1. Ta2CrS6 (C2/m), neutral S vacancy (next to 2 Cr and 1 Ta), 36-atom cell: rVV10 density of states within about 0.4 eV of the Fermi level 0.311 states/eV per atom, spin polarisation near the Fermi level -23.22 %, net spin moment of the cell 10.32 μB, largest spin moment on one atom 2.781 μB